clean (110)-oriented RuAl surface, surface Ru atom (bonded to 6 Al and 4 Ru, and to F of the adsorbate; level with the adsorbate-free surface's top heavy atom; one of 2 alike) beside reacted MoF6 (split into F5Mo (on Al and Ru) and F (on Al and Ru)), coverage = 1.00/nm2 by r2SCAN ΔSCF on r2SCAN+rVV10 geometries (remark: its lab check passed, but had no case like this; other products may be lower) → core-level Ru 3d5/2 binding-energy shift (relative to the substrate's own line) -0.15 eV, initial-state part of the Ru 3d5/2 shift (relative to the substrate's own line) -0.04 eV, final-state (screening) part of the Ru 3d5/2 shift (relative to the substrate's own line) -0.11 eV